non-crystalline In-Zn oxide of metal composition In:Zn = 1:2, O atom (bonded to 2 In and 2 Zn; 2.92 Å from the defect) at an O vacancy holding one H (charge +1; as H on metal; the missing O was bonded to 1 In and 3 Zn; nearest metals Zn at 1.7 Å, In at 1.9 Å, Zn at 2.2 Å, Zn at 2.7 Å and In at 3.3 Å) by LAK on r2SCAN geometries (remark: such values missed their lab check; a learned potential made the glass) → quadrupole coupling C_Q of ¹⁷O 1.62 MHz
a C dangling bond (backed by three C, a C on a Si site of the top layer) near the interface of SiO2 on the polar faces of 4H-SiC (model 4), 0.9 Å into the 4H-SiC from interface 1, the Si face, (0001), of 4H-SiC against SiO2, total charge 0, reaction: C-Cl + H2O → C-OH + HCl by RPBE (remark: one path at one site in one model; an end point may not be fully relaxed; not checked against measurements) → energy of the transition state relative to the neutral passivated site alone and H2O in the gas 3.47 eV, energy of the final state relative to the neutral passivated site alone and H2O in the gas 1.30 eV
4H-silicon carbide, Rh incorporated on the Si sublattice, 4H polytype, charge 0, spin 1/2, on the hexagonal site of Si, about Cs symmetry, nucleus: Si with 4 C at 1.84 to 1.89 Å, 3.12 Å from the atom with the most spin, mean of 2 alike by r2SCAN on HSE06 geometries (remark: the isotropic part lacks core polarization) → isotropic ²⁹Si hyperfine coupling a 11.7 MHz, axial ²⁹Si hyperfine coupling b (A∥ = a + 2b) -0.56 MHz
bixbyite indium oxide, Co incorporated on the In sublattice, charge -1, spin 3/2, on the In site with 6 O at a mean 2.19 Å, about C2 symmetry, nucleus: In with 6 O at 2.11 to 2.25 Å, 3.83 Å from the atom with the most spin, mean of 2 alike by PBEsol on HSE06 geometries (remark: rough, as it's sensitive to the k-mesh; the isotropic part lacks core polarization) → isotropic ¹¹⁵In hyperfine coupling a 12.9 MHz, axial ¹¹⁵In hyperfine coupling b (A∥ = a + 2b) 0.81 MHz
cubic zinc-blende AlN with 25% of the cations substituted by Zn and 25% by Sn, fully relaxed Al24Zn12Sn12N48 supercell, one special quasi-random structure by r2SCAN (remark: not checked against measurements) → lattice constant a 4.565 Å
Cu substituting for Al at the coincidence interface of Al-terminated θ-CuAl2(001) with N-terminated WC-type TaN(0001), one antisite atom per 1.08 nm², matched at 3:15 surface cells, rotated by 15°, TaN strained by 0.1% and -3.7% by r2SCAN (remark: this method missed its lab check; an idealized interface, with no sites tried inside the TaN; the fracture surfaces are metastable; the conductor would break within itself first) → Rice-Wang change in the work of separation per antisite atom (negative if embrittling) (antisite atom on the CuAl2 fracture surface) -0.70 eV, change in the work of separation per area (antisite atom on the CuAl2 fracture surface) -0.10 J/m²
W(110) surface reaction step WO2Cl2(s) + Si(CH3)3(s) → WO2Cl(s) + SiCl(CH3)3(s), with (s) denoting an adsorbed surface species by rev-vdW-DF2 (remark: this method puts whole depositions too far uphill; a pose with a barely broken bond is lower) → reaction energy (each species adsorbed separately) 0.85 eV
In-Ga-Zn oxide (amorphous, 1:3:2 metal atomic ratio), O atom (bonded to 2 Ga and 1 Zn; 3.08 Å from the defect) at interstitial H (charge +1; as a hydroxyl; nearest metals Zn at 2.4 Å, In at 2.5 Å, Zn at 2.6 Å, Ga at 2.8 Å and Zn at 3.5 Å) by LAK on r2SCAN geometries (remark: such values missed their lab check; a learned potential made the glass) → quadrupole coupling C_Q of ¹⁷O -2.84 MHz
zinc blende AlN with Si on 8.33% of the cation sites and C on 8.33% of the anion sites, stress-free, one quasi-random Al44Si4C4N44 cell by LDA (remark: not checked against measurements) → lattice constant a 4.343 Å
ordered In0.25Al0.75As in P-43m, Ge incorporated on the Al sublattice, alloy with ordered site occupancies by DD-RSH-CAM (remark: this method missed its lab check) → transition level above valence band (+1/0) 1.78 eV, transition level below conduction band (+1/0) 0.48 eV, transition level above valence band (0/-1) 2.09 eV, transition level below conduction band (0/-1) 0.16 eV
bare (111)-oriented aluminum surface, Cl atom (bonded to Ta, and to Al of the surface; Cl-Ta 2.46 Å, Cl-surface Al 2.59 Å) of intact adsorbed TaCl5, θ = 0.91 nm⁻² by r2SCAN ΔSCF on r2SCAN+rVV10 geometries (remark: not checked against measurements) → core-level Cl 2p3/2 binding-energy shift (relative to Cl bonded to Ta in gaseous TaCl5, a mean over 5 such atoms, after adding the adsorbate-free surface's work function) -3.53 eV, initial-state part of the Cl 2p3/2 shift (relative to Cl bonded to Ta in gaseous TaCl5, a mean over 5 such atoms, after adding the adsorbate-free surface's work function) -1.06 eV, final-state (screening) part of the Cl 2p3/2 shift (relative to Cl bonded to Ta in gaseous TaCl5, a mean over 5 such atoms, after adding the adsorbate-free surface's work function) -2.47 eV
O vacancy with added H and OH near the interface of SiO2 on Si(001) (model 2), depth in Si = 0.8 Å, relative to interface 1 by HISS (remark: one site in one model; shallow levels aren't counted; a lower structure may be missing) → stable charge across the gap of Si 0.00 e